Computed values

Crystal & System & Theory & Remark & Zero-point vibrational correction to E$_a$, from the start of the path [eV] & ZPE(TS) − ZPE(separated reactants) [eV] & Zero-point energy correction to the reaction energy from the separated reactants to the separated products [eV] \\
\hline
otherwise bare GaN(10$\bar{1}$0) & reaction In(CH3)3(g) + NH2* → NH(In(CH3)2)* + CH4(g) (exchange with a surface group; the two bonds swap partners) at a surface Ga atom, a neighbouring N bears H, 1.32 nm² cell & r2SCAN+rVV10 & other bonds change too & -0.19 & -0.06 & 0.03 \\